Relaxed structures from a DFT study of interstitial C in MgZn7Se8 (F-43m)

They can include metastable forms and reference structures, such as a clean host or a free molecule. Learned potentials proposed many of the starting structures, and made any amorphous part.

A periodic cell (CMg4Se32Zn28, charge +1, atomic moments summing to 0.7 μB), relaxed in r2SCAN with forces of up to 0.17 eV/Å left:
65
Lattice="0 11.4043 0 -11.4043 0 0 0 0 11.4043" pbc="T T T"
Mg -11.372 0.033 0.012
Zn -2.841 2.852 0.016
Mg -5.664 5.742 0.002
Zn -8.487 8.588 0.04
Zn -2.821 8.597 0.021
Zn -5.701 11.371 0.059
Se -4.265 1.434 1.436
Se -7.115 4.236 1.442
Se -1.38 4.257 1.418
Se -10.047 7.155 1.356
Se -9.885 1.455 1.478
Se -4.155 7.145 1.459
Se -7.044 9.904 1.539
Se -1.427 9.979 1.472
Zn -8.931 5.339 2.485
Zn -2.826 0.029 2.847
Zn -0.03 2.771 2.837
Zn -2.773 5.677 2.844
Zn -5.665 2.845 2.884
Zn -0.026 8.573 2.884
Zn -8.485 11.396 2.87
Zn -5.481 8.463 2.997
Se -8.056 7.217 4.223
Se -7.137 1.484 4.261
Se -1.45 1.451 4.303
Se -10.004 4.171 4.269
Se -4.205 4.274 4.255
C -6.3 7.146 4.314
Se -1.443 7.179 4.266
Se -4.148 9.996 4.309
Se -10.041 10.088 4.303
Zn -5.513 5.818 5.628
Mg -5.659 0.049 5.71
Zn -8.485 2.884 5.738
Zn -2.835 2.882 5.744
Mg -11.403 5.726 5.72
Zn -0.031 0.111 5.764
Zn -2.774 8.596 5.775
Zn -8.894 8.938 6.088
Se -7.056 4.391 7.06
Se -9.93 1.477 7.159
Se -4.214 1.492 7.19
Se -1.434 4.266 7.185
Se -4.202 7.184 7.182
Se -7.109 10.008 7.207
Se -1.376 10.033 7.19
Se -9.996 7.176 7.267
Zn -5.686 2.913 8.525
Zn -2.844 0.033 8.594
Zn -8.512 0.07 8.612
Zn -11.384 2.877 8.578
Zn -8.487 5.717 8.569
Zn -2.832 5.697 8.584
Zn -5.666 8.562 8.597
Zn -0.018 8.607 8.665
Se -7.058 1.456 9.997
Se -1.434 1.487 9.962
Se -9.932 4.294 9.977
Se -4.226 4.254 9.963
Se -1.441 7.146 9.998
Se -7.134 7.191 9.966
Se -9.887 9.979 9.986
Se -4.256 9.999 10.008
Zn -0.036 5.682 11.345
Zn -8.522 2.831 11.382

A periodic cell (CMg4Se32Zn28, atomic moments summing to 1.1 μB), relaxed in r2SCAN:
65
Lattice="0 11.4043 0 -11.4043 0 0 0 0 11.4043" pbc="T T T"
Mg -11.399 0.004 0.029
Zn -5.73 0.023 0.008
Zn -8.545 2.875 0.017
Zn -0.031 5.712 0.015
Zn -8.577 8.549 0.024
Zn -2.894 8.571 0.031
Se -4.3 1.46 1.407
Se -7.153 4.272 1.446
Se -1.439 4.274 1.424
Se -9.986 7.12 1.429
Se -1.467 9.936 1.433
Se -7.141 9.987 1.428
Se -9.95 1.5 1.463
Se -4.278 7.153 1.457
Zn -8.576 0.015 2.84
Zn -5.724 2.878 2.846
Zn -2.872 5.702 2.835
Zn -0.021 8.551 2.827
Zn -2.894 11.359 2.764
Zn -0.007 2.876 2.878
Zn -8.575 5.685 2.854
Zn -5.736 8.538 2.851
Se -1.427 1.306 4.158
Se -7.195 1.494 4.223
Se -1.512 7.206 4.201
Se -4.285 9.97 4.205
Se -9.99 4.303 4.269
Se -4.28 4.279 4.291
Se -7.144 7.112 4.268
Se -9.982 9.962 4.251
Zn -2.991 2.606 5.515
Mg -5.759 0 5.674
Zn -8.596 2.874 5.693
Zn -5.734 5.706 5.73
Zn -8.573 8.535 5.687
Zn -2.908 8.574 5.678
Zn -0.019 11.354 5.683
Mg -0.106 5.813 5.762
Se -1.127 3.54 6.836
Se -9.897 1.308 7.106
Se -7.15 4.272 7.135
Se -4.403 7.244 7.104
Se -7.18 9.934 7.139
Se -1.445 9.968 7.122
Se -4.295 1.416 7.169
C -1.657 5.249 7.217
Se -9.951 7.196 7.183
Zn -8.581 5.706 8.542
Zn -2.89 5.954 8.536
Zn -5.698 2.88 8.562
Zn -5.777 8.587 8.585
Zn -0.01 8.572 8.587
Zn -8.5 11.359 8.577
Zn -2.877 11.367 8.55
Zn -11.221 2.609 8.705
Se -4.184 4.299 9.864
Se -1.495 1.415 9.976
Se -7.13 1.451 9.979
Se -9.996 4.276 9.981
Se -7.201 7.157 9.958
Se -9.939 9.963 9.966
Se -4.314 9.986 9.995
Se -1.429 7.209 10.056
Zn -2.876 2.885 11.383
Mg -5.688 5.694 11.357

A periodic cell (CMg4Se32Zn28, atomic moments summing to 1.2 μB), relaxed in r2SCAN with forces of up to 0.13 eV/Å left:
65
Lattice="0 11.4043 0 -11.4043 0 0 0 0 11.4043" pbc="T T T"
Mg -5.673 5.629 0.05
Zn -2.721 8.501 0.115
Se -4.312 1.426 1.394
Se -9.969 1.49 1.394
Se -1.441 4.285 1.399
Se -9.97 7.138 1.408
Se -7.132 9.985 1.411
Se -7.195 4.242 1.469
Se -4.239 7.151 1.475
Se -1.411 9.985 1.483
Zn -8.599 0.032 2.792
Zn -2.89 0.01 2.832
Zn -5.714 2.861 2.826
Zn -0.013 2.864 2.814
Zn -0.02 8.529 2.836
Zn -2.859 5.681 2.863
Zn -8.539 5.752 2.873
Zn -5.723 8.54 2.86
Se -7.219 1.501 4.188
Se -1.474 1.472 4.223
Se -9.974 4.285 4.198
Se -1.494 7.177 4.237
Se -10.066 10.039 4.181
Se -4.29 9.971 4.244
Se -4.313 4.292 4.26
Se -7.169 7.212 4.334
Zn -0.071 0.036 5.637
Mg -5.867 0.002 5.654
Zn -8.589 2.9 5.655
Zn -2.865 2.893 5.682
Zn -5.746 5.714 5.684
Mg -11.38 5.765 5.686
Zn -2.881 8.589 5.703
Zn -8.607 8.801 5.709
C -7.731 10.244 6.765
Se -10.065 1.507 7.037
Se -4.251 1.482 7.081
Se -7.137 4.274 7.105
Se -1.422 4.26 7.117
Se -4.188 7.022 7.118
Se -9.884 7.214 7.127
Se -1.428 9.984 7.114
Se -6.237 10.076 7.8
Zn -8.665 11.359 8.27
Zn -2.885 0.005 8.509
Zn -5.713 2.812 8.525
Zn -0.027 2.876 8.545
Zn -8.564 5.685 8.515
Zn -11.396 8.525 8.53
Zn -2.789 5.614 8.578
Zn -5.322 8.123 8.94
Se -7.183 1.375 9.888
Se -1.474 1.458 9.901
Se -4.248 4.203 9.93
Se -9.909 9.946 9.865
Se -9.969 4.27 9.953
Se -7.172 7.063 10.014
Se -1.394 7.103 9.978
Se -4.102 9.934 10.125
Mg -11.39 11.399 11.333
Zn -8.522 2.832 11.352
Zn -2.851 2.821 11.394
Zn -11.374 5.678 11.4
Zn -8.552 8.579 11.389
Zn -5.731 11.388 11.351

A periodic cell (CMg4Se32Zn28, charge -1, atomic moments summing to 0.6 μB), relaxed in r2SCAN with forces of up to 0.17 eV/Å left:
65
Lattice="0 11.4043 0 -11.4043 0 0 0 0 11.4043" pbc="T T T"
Zn -8.588 8.521 0.008
Mg -0.046 11.397 0.013
Zn -2.9 2.878 0.092
Mg -5.683 5.729 0.069
Zn -0.031 5.679 0.057
Zn -2.89 8.562 0.107
Se -4.378 1.234 1.234
Se -7.379 4.329 1.332
Se -7.182 9.951 1.432
Se -10.009 1.466 1.474
Se -1.475 4.354 1.499
Se -10.027 7.16 1.458
Se -1.51 10.007 1.523
Se -4.231 7.133 1.596
Zn -6.193 2.63 2.471
Zn -8.658 11.349 2.84
Zn -2.911 0.114 2.919
Zn -0.096 2.854 2.881
Zn -8.621 5.747 2.91
Zn -5.739 8.558 2.89
Zn -0.042 8.596 2.865
Zn -2.954 5.721 3.271
Se -4.196 3.374 3.402
Se -7.31 1.416 4.238
Se -9.997 4.265 4.27
Se -7.114 7.1 4.313
Se -10.013 9.967 4.315
Se -4.271 9.982 4.275
Se -1.478 1.514 4.386
Se -1.426 7.271 4.361
C -3.949 4.655 4.775
Zn -5.452 5.635 5.583
Mg -5.661 0.138 5.696
Zn -0.033 0.058 5.687
Zn -8.584 2.907 5.736
Zn -8.512 8.575 5.713
Mg -11.369 5.772 5.773
Zn -2.883 8.625 5.802
Zn -2.854 3.375 5.863
Se -9.991 1.446 7.142
Se -4.188 1.61 7.146
Se -7.089 4.325 7.081
Se -7.128 10.014 7.138
Se -9.898 7.232 7.217
Se -4.276 7.17 7.193
Se -1.424 10.048 7.18
Se -1.318 4.389 7.386
Zn -8.578 -0.001 8.527
Zn -8.514 5.702 8.548
Zn -5.73 8.568 8.541
Zn -2.889 0.081 8.566
Zn -11.38 2.82 8.633
Zn -5.731 2.883 8.55
Zn -0.021 8.583 8.591
Zn -2.862 5.797 8.665
Se -7.175 1.433 9.95
Se -4.27 9.94 9.947
Se -1.492 1.493 10
Se -9.992 4.315 9.972
Se -4.265 4.268 9.986
Se -7.15 7.172 9.967
Se -9.947 9.967 9.968
Se -1.42 7.194 10.076
Zn -8.671 2.819 11.344
Zn -5.805 11.271 11.275

A periodic cell (CMg4Se32Zn28, charge -2), relaxed in r2SCAN with forces of up to 0.16 eV/Å left:
65
Lattice="0 11.4043 0 -11.4043 0 0 0 0 11.4043" pbc="T T T"
Mg -0.035 0.037 0.054
Zn -8.59 8.562 0.061
Se -4.47 1.544 1.279
Se -1.557 4.466 1.282
Se -10.037 1.591 1.445
Se -7.254 4.312 1.424
Se -4.314 7.253 1.424
Se -1.587 10.036 1.447
Se -10.067 7.213 1.472
Se -7.217 10.046 1.46
Zn -5.801 2.931 2.822
Zn -2.95 5.787 2.824
Zn -8.779 0.092 2.928
Zn -2.944 0.513 2.891
Zn -0.518 2.947 2.903
Zn -8.664 5.726 2.862
Zn -5.727 8.661 2.866
Zn -0.103 8.807 2.962
C -1.786 1.78 3.854
Se -0.417 0.393 4.105
Se -7.22 1.493 4.24
Se -10.071 4.224 4.188
Se -4.284 4.272 4.229
Se -7.049 7.05 4.238
Se -1.5 7.217 4.237
Se -4.221 10.071 4.183
Se -9.696 9.707 4.378
Zn -2.67 2.626 5.361
Mg -5.716 0.027 5.687
Zn -8.666 2.859 5.658
Zn -5.663 5.645 5.674
Mg -0.034 5.718 5.693
Zn -2.882 8.647 5.662
Zn -8.36 8.352 5.804
Zn -11.132 11.101 6.147
Se -4.197 1.492 7.086
Se -1.492 4.188 7.083
Se -7.174 4.283 7.087
Se -4.289 7.152 7.088
Se -9.949 7.129 7.205
Se -7.123 9.938 7.197
Se -9.915 1.458 7.285
Se -1.481 9.898 7.297
Zn -5.709 2.836 8.452
Zn -2.841 5.679 8.454
Zn -2.914 0.05 8.583
Zn -0.07 2.891 8.58
Zn -8.56 5.668 8.581
Zn -11.393 8.511 8.642
Zn -5.684 8.534 8.578
Zn -8.516 11.383 8.622
Se -4.321 4.307 9.847
Se -7.127 1.464 9.946
Se -1.479 7.115 9.947
Se -1.515 1.498 9.976
Se -10.019 4.308 9.988
Se -7.205 7.188 9.951
Se -9.963 9.965 9.983
Se -4.322 10 9.986
Zn -8.608 2.831 11.391
Zn -2.954 2.945 11.352
Mg -5.732 5.732 11.399
Zn -11.402 5.801 11.39
Zn -2.834 8.604 11.388
Zn -5.808 11.393 11.383

A periodic cell (CMg4Se32Zn28, charge +4), relaxed in r2SCAN:
65
Lattice="0 11.4043 0 -11.4043 0 0 0 0 11.4043" pbc="T T T"
Zn -5.668 0.016 0.007
Zn -8.535 2.873 0.04
Zn -11.4 5.742 0.014
Zn -2.895 8.518 0.048
Mg -0.082 0.019 0.318
Zn -3.141 3.178 0.386
Zn -8.233 8.265 0.386
Se -4.272 1.405 1.476
Se -9.91 1.505 1.498
Se -7.15 4.263 1.452
Se -1.367 4.308 1.471
Se -10.011 7.147 1.481
Se -4.275 7.136 1.47
Se -1.537 9.893 1.532
Se -7.104 10.046 1.467
Zn -8.576 0.023 2.889
Zn -11.38 2.846 2.893
Zn -5.716 2.874 2.861
Zn -8.535 5.706 2.863
Zn -2.876 5.712 2.876
Zn -5.703 8.533 2.875
Zn -0.027 8.577 2.91
Zn -2.871 11.382 2.921
Se -1.471 7.153 4.226
Se -4.284 9.943 4.243
Se -7.144 1.451 4.265
Se -1.431 1.453 4.282
Se -9.958 4.276 4.269
Se -4.291 4.281 4.281
Se -7.125 7.117 4.287
Se -9.959 9.988 4.293
Zn -8.169 3.242 5.399
Zn -0.197 11.225 5.535
Zn -2.98 8.439 5.601
Mg -5.632 0.048 5.715
Zn -2.867 2.878 5.675
Zn -5.676 5.729 5.718
Mg -11.361 5.812 5.701
Zn -8.533 8.54 5.677
Se -1.551 9.878 7.003
Se -1.518 4.377 7.073
Se -7.064 9.899 7.096
Se -4.196 1.51 7.193
Se -7.089 4.322 7.206
Se -4.291 7.119 7.167
Se -9.907 7.23 7.209
Se -10.184 1.262 7.443
Zn -0.225 8.42 8.377
Zn -3.013 11.205 8.376
Zn -11.393 3.33 8.478
Zn -8.141 11.383 8.528
Zn -5.669 2.846 8.584
Zn -8.556 5.749 8.584
Zn -2.845 5.76 8.586
Zn -5.651 8.567 8.58
C -11.001 0.466 8.919
Se -1.123 1.269 9.635
Se -10.218 10.339 9.655
Se -4.183 4.227 9.941
Se -7.172 7.225 9.944
Se -7.082 1.471 10.032
Se -9.933 4.341 10.037
Se -1.425 7.154 10.025
Se -4.26 9.986 10.021
Mg -5.698 5.703 11.36

A periodic cell (CMg4Se32Zn28, charge +3, atomic moments summing to 0.6 μB), relaxed in r2SCAN:
65
Lattice="0 11.4043 0 -11.4043 0 0 0 0 11.4043" pbc="T T T"
Zn -2.769 2.735 0.107
Zn -5.59 11.359 0.078
Se -6.905 4.003 1.113
Se -10.011 7.176 1.332
Se -1.433 4.295 1.402
Se -1.441 9.936 1.42
Se -7.128 10.001 1.385
Se -4.174 1.334 1.492
Se -10.005 1.403 1.489
Se -4.184 7.22 1.476
Zn -0.046 2.857 2.817
Zn -2.818 5.73 2.848
Zn -5.682 8.607 2.804
Zn -0.022 8.576 2.832
Zn -8.548 11.37 2.847
Zn -5.568 2.743 2.882
Zn -2.758 11.328 2.894
Zn -8.875 6.072 3.095
Se -7.174 1.486 4.176
Se -9.929 4.235 4.166
Se -4.276 4.305 4.217
Se -7.097 7.166 4.23
Se -1.432 7.16 4.234
Se -4.224 9.93 4.221
Se -1.415 1.445 4.263
Se -9.983 9.981 4.263
Mg -5.709 0.01 5.596
Zn -8.524 2.869 5.633
Zn -2.869 2.875 5.611
Zn -5.699 5.69 5.633
Zn -0.03 0.001 5.663
Mg -0.005 5.661 5.68
Zn -8.566 8.55 5.671
Zn -2.827 8.569 5.662
Se -4.179 1.399 7.047
Se -10.015 1.506 7.055
Se -7.157 4.327 7.051
Se -9.959 7.156 7.121
Se -4.341 7.181 7.061
Se -7.151 9.974 7.098
Se -1.412 9.973 7.108
Se -1.518 4.234 7.152
Zn -5.697 2.807 8.148
Zn -2.606 6.054 8.219
Zn -8.931 11.109 8.154
Zn -0.037 2.871 8.546
Zn -8.567 5.73 8.511
Zn -0.009 8.536 8.524
Zn -5.727 8.6 8.536
Zn -2.828 11.378 8.528
Se -1.478 1.479 9.898
Se -10.019 4.326 9.91
Se -7.201 7.21 9.87
Se -9.969 9.956 9.929
Se -4.291 10.005 9.93
Se -1.45 7.155 9.98
Se -4.514 3.979 10.144
Se -6.898 1.738 10.153
C -6.134 3.314 10.914
Mg -0.046 0.014 11.361
Zn -8.905 2.823 11.384
Zn -0.04 5.69 11.373
Mg -5.658 5.982 11.353
Zn -8.528 8.593 11.366
Zn -2.878 8.617 11.38

A periodic cell (CMg4Se32Zn28, charge +3, atomic moments summing to 0.6 μB), relaxed in r2SCAN:
65
Lattice="0 11.4043 0 -11.4043 0 0 0 0 11.4043" pbc="T T T"
Zn -2.815 2.86 0.033
Mg -5.735 5.687 0.032
Zn -0.029 5.671 0.038
Zn -2.858 8.596 0.041
Zn -5.376 0.044 0.069
Mg -0.062 0.083 0.073
Zn -8.603 8.201 0.052
Zn -8.718 2.94 0.151
Se -7.384 10.234 1.14
Se -4.253 7.164 1.446
Se -4.235 1.519 1.514
Se -7.188 4.25 1.483
Se -1.472 4.317 1.461
Se -10.071 7.089 1.518
Se -1.469 9.961 1.476
Se -10.088 1.556 1.557
Zn -2.814 0.032 2.861
Zn -8.72 0.126 2.923
Zn -5.74 2.906 2.911
Zn -8.583 5.669 2.871
Zn -2.876 5.714 2.891
Zn -0.071 8.584 2.915
Zn -0.104 2.942 2.951
Zn -5.39 8.219 3.221
Se -7.199 1.477 4.233
Se -1.473 1.457 4.32
Se -9.975 4.285 4.279
Se -4.311 4.317 4.322
Se -7.194 7.131 4.307
Se -1.506 7.188 4.289
Se -10.008 9.992 4.293
Se -4.234 9.997 4.256
Mg -5.732 0.038 5.672
Zn -0.026 0.029 5.673
Zn -8.581 2.873 5.661
Zn -2.866 2.894 5.727
Zn -5.734 5.731 5.746
Mg -0.014 5.739 5.733
Zn -8.586 8.605 5.708
Zn -2.882 8.58 5.744
Se -10.072 1.531 7.075
Se -7.192 4.294 7.136
Se -7.14 9.955 7.132
Se -1.445 10.037 7.139
Se -4.246 1.44 7.157
Se -1.502 4.302 7.191
Se -9.928 7.204 7.207
Se -4.311 7.165 7.163
Zn -8.587 0.095 8.195
Zn -5.401 3.184 8.236
Zn -0.348 8.266 8.284
Zn -2.855 0.034 8.596
Zn -0.066 2.918 8.583
Zn -8.59 5.69 8.607
Zn -2.893 5.734 8.584
Zn -5.727 8.584 8.576
Se -7.142 7.136 9.932
Se -1.472 1.483 9.95
Se -4.244 4.248 9.999
Se -10.011 4.295 9.999
Se -1.457 7.132 10.047
Se -4.26 9.974 9.971
Se -9.643 10.166 10.137
Se -7.396 1.178 10.234
C -8.125 10.98 10.96

A periodic cell (CMg4Se32Zn28, charge +2), relaxed in r2SCAN with forces of up to 0.12 eV/Å left:
65
Lattice="0 11.4043 0 -11.4043 0 0 0 0 11.4043" pbc="T T T"
Zn -5.68 0.009 0.03
Zn -8.517 2.85 0.042
Zn -2.898 2.901 0.04
Zn -11.402 5.673 0.035
Mg -0.105 0.103 0.107
Zn -2.728 8.527 0.151
Zn -8.799 8.764 0.177
Se -7.115 4.294 1.418
Se -1.424 4.272 1.447
Se -4.291 7.182 1.439
Se -7.117 9.981 1.42
Se -4.283 1.442 1.456
Se -9.913 1.482 1.493
Se -9.967 7.101 1.457
Se -1.437 9.975 1.585
Zn -2.9 5.683 2.816
Zn -8.516 0.031 2.862
Zn -2.894 0.022 2.922
Zn -0.006 2.839 2.878
Zn -5.692 2.873 2.877
Zn -8.515 5.669 2.858
Zn -11.368 8.56 2.881
Zn -5.712 8.555 2.879
Se -9.913 4.227 4.23
Se -1.457 7.146 4.159
Se -7.121 1.425 4.294
Se -1.433 1.43 4.3
Se -4.283 4.29 4.301
Se -7.129 7.128 4.308
Se -4.288 9.938 4.301
Se -9.953 10.008 4.281
Mg -0.112 5.602 5.607
Zn -8.795 8.342 5.581
Zn -2.738 8.59 5.612
Zn -11.397 0.028 5.704
Zn -2.904 2.805 5.714
Zn -8.519 2.857 5.683
Zn -5.697 5.716 5.729
Mg -5.781 11.29 5.83
Se -4 7.012 7.025
Se -9.954 1.449 7.126
Se -7.124 4.295 7.144
Se -10.148 7.102 7.122
Se -1.405 10.014 7.115
Se -4.301 1.419 7.196
Se -1.453 4.153 7.155
Se -7.532 9.744 7.367
Zn -8.789 5.567 8.366
Zn -2.73 0.125 8.531
Zn -11.369 2.867 8.565
Zn -5.715 2.853 8.583
Zn -2.739 5.59 8.602
Zn -0.108 8.538 8.575
C -6.678 8.581 8.563
Zn -4.756 8.585 8.589
Zn -8.8 0.143 8.793
Se -7.497 7.374 9.737
Se -7.123 1.403 9.997
Se -1.446 1.574 9.977
Se -9.953 4.269 10.017
Se -4.286 4.285 9.951
Se -1.422 7.094 10.038
Se -10.14 9.986 10.016
Se -3.974 10.128 10.143
Mg -5.759 5.829 11.299

A periodic cell (CMg4Se32Zn28, charge +2, atomic moments summing to 1.3 μB), relaxed in r2SCAN with forces of up to 0.22 eV/Å left:
65
Lattice="0 11.4043 0 -11.4043 0 0 0 0 11.4043" pbc="T T T"
Zn -5.728 0.028 0.046
Zn -8.532 2.853 0.038
Zn -2.9 2.894 0.035
Zn -0.012 5.684 0.035
Mg -0.077 0.091 0.093
Zn -2.744 8.531 0.127
Zn -8.737 8.721 0.145
Se -4.287 1.438 1.446
Se -7.135 4.281 1.436
Se -1.436 4.275 1.441
Se -4.287 7.19 1.446
Se -7.125 9.986 1.437
Se -9.924 1.49 1.5
Se -9.976 7.107 1.455
Se -1.446 9.976 1.558
Zn -2.893 5.69 2.821
Zn -8.536 0.025 2.868
Zn -2.894 0.019 2.906
Zn -5.695 2.859 2.877
Zn -0.015 2.853 2.88
Zn -8.534 5.673 2.866
Zn -11.376 8.567 2.873
Zn -5.72 8.556 2.881
Se -9.923 4.227 4.243
Se -1.455 7.149 4.173
Se -7.135 1.425 4.288
Se -1.438 1.429 4.29
Se -4.28 4.284 4.288
Se -7.13 7.122 4.298
Se -4.283 9.938 4.294
Se -9.969 10.006 4.288
Mg -0.078 5.634 5.636
Zn -8.731 8.393 5.6
Zn -2.744 8.592 5.62
Zn -0.007 0.027 5.705
Zn -8.529 2.85 5.689
Zn -2.893 2.812 5.707
Zn -5.731 5.679 5.706
Mg -5.745 11.334 5.795
Se -4.051 7.013 7.017
Se -9.966 1.441 7.124
Se -7.128 4.279 7.142
Se -10.091 7.125 7.141
Se -1.412 10.004 7.127
Se -4.287 1.432 7.196
Se -1.448 4.168 7.152
Se -7.479 9.775 7.351
Zn -8.73 5.585 8.41
Zn -2.743 0.11 8.537
Zn -5.718 2.85 8.583
Zn -11.375 2.859 8.564
Zn -2.745 5.603 8.596
C -6.762 8.55 8.574
Zn -4.793 8.569 8.579
Zn -0.069 8.553 8.586
Zn -8.728 0.121 8.73
Se -7.471 7.328 9.804
Se -4.284 4.283 9.944
Se -7.128 1.421 10
Se -1.453 1.553 9.981
Se -9.971 4.274 10.018
Se -1.426 7.11 10.02
Se -10.087 9.995 10.007
Se -4.041 10.124 10.128
Mg -5.733 5.776 11.354

A periodic cell (CMg8Se64Zn56, charge +2), relaxed in r2SCAN:
129
Lattice="-11.4043 0 11.4043 0 11.4043 11.4043 -11.4043 11.4043 0" pbc="T T T"
Zn -5.685 2.844 2.844
Zn -0.028 2.821 2.82
Zn -8.507 5.702 2.837
Zn -11.255 8.645 2.76
Zn -2.842 5.691 2.851
Se -4.27 4.268 4.269
Se -7.108 7.127 4.276
Se -9.918 10.014 4.282
Se -12.842 12.807 4.264
Zn -14.014 8.647 5.513
Zn -8.507 2.836 5.7
Zn -2.844 2.851 5.69
Mg -11.281 5.698 5.705
Zn -5.683 5.702 5.702
Mg -0.028 5.697 5.7
Zn -8.508 8.568 5.703
Zn -2.842 8.554 5.715
Mg -17.071 11.405 5.693
Zn -11.42 11.385 5.68
Zn -8.708 14.167 5.684
Se -7.11 4.273 7.129
Se -4.27 7.132 7.134
Se -12.819 9.96 7.144
Se -9.883 7.174 7.176
Se -7.132 9.958 7.17
Se -10.037 12.766 7.158
Se -15.639 12.862 7.158
Se -12.872 15.638 7.169
Zn -11.354 8.549 8.548
Zn -14.259 11.417 8.541
Zn -17.094 14.261 8.549
Zn -11.255 2.756 8.65
Zn -14.016 5.518 8.644
Zn -8.507 5.705 8.568
Zn -2.844 5.714 8.554
Zn -5.684 8.56 8.561
Zn -0.03 8.583 8.583
Zn -19.928 11.39 8.573
Zn -8.534 11.395 8.56
Zn -2.848 11.41 8.58
Zn -11.436 14.244 8.564
Zn -8.712 17.126 8.636
Zn -17.257 8.648 8.65
Se -9.934 9.95 9.948
Se -15.637 15.646 9.946
Se -9.918 4.279 10.017
Se -12.817 7.141 9.964
Se -7.131 7.168 9.963
Se -15.671 9.951 9.954
Se -4.275 9.99 9.99
Se -18.502 12.824 9.984
Se -12.883 12.843 9.963
Se -7.117 12.837 9.968
Se -10.036 15.649 10.037
Se -12.843 18.543 10
Mg -17.069 5.688 11.411
Zn -11.42 5.679 11.384
Zn -14.261 8.541 11.415
Zn -19.926 8.571 11.391
Zn -8.536 8.563 11.39
Zn -2.85 8.581 11.408
Mg -22.781 11.398 11.41
Zn -17.099 11.411 11.413
Mg -11.396 11.401 11.404
Zn -5.709 11.408 11.401
Zn -19.921 14.24 11.425
Zn -8.534 14.249 11.412
Zn -2.848 14.229 11.399
Zn -14.261 14.263 11.393
Mg -17.073 17.112 11.401
Zn -11.417 17.13 11.419
Se -12.841 4.262 12.809
Se -10.041 7.159 12.767
Se -18.502 9.98 12.829
Se -12.888 9.961 12.845
Se -7.123 9.976 12.83
Se -4.274 12.817 12.818
Se -7.132 15.637 12.848
Se -12.811 15.659 12.837
Se -9.919 18.524 12.795
Se -15.637 7.156 12.864
Se -21.326 12.861 12.863
Se -15.678 12.869 12.872
Se -9.933 12.857 12.854
Se -18.558 15.695 12.886
Se -15.629 18.563 12.893
Se -12.843 21.356 12.855
Zn -14.004 17.294 14.144
Zn -8.713 5.683 14.163
Zn -11.442 8.564 14.243
Zn -5.697 8.559 14.248
Zn -19.921 11.424 14.241
Zn -8.536 11.418 14.245
Zn -2.849 11.401 14.228
Zn -17.211 14.216 14.22
Zn -17.092 8.549 14.259
Zn -14.264 11.395 14.263
Zn -11.351 14.26 14.258
Se -18.821 18.675 15.536
Se -12.871 7.165 15.642
Se -15.636 9.942 15.649
Se -10.039 10.037 15.647
Se -7.131 12.844 15.64
Se -21.403 15.626 15.627
Se -9.883 15.632 15.633
Se -12.635 18.615 15.592
Se -15.628 21.316 15.648
Se -12.811 12.835 15.662
Se -18.555 12.88 15.699
Se -15.33 15.882 15.883
Zn -8.716 8.639 17.125
Mg -17.071 11.395 17.116
Zn -11.417 11.422 17.129
Zn -18.033 17.105 17.084
C -16.107 17.085 17.086
Zn -14.007 14.15 17.29
Se -15.356 18.296 18.295
Se -12.84 9.999 18.545
Se -9.92 12.792 18.528
Se -18.568 21.334 18.515
Se -15.628 12.893 18.565
Se -12.636 15.588 18.62
Se -21.409 18.582 18.582
Se -18.815 15.553 18.66
Zn -17.102 14.262 19.951
Se -15.627 15.647 21.317
Se -18.564 18.512 21.34
Se -12.837 12.846 21.366
Se -21.328 21.347 21.351
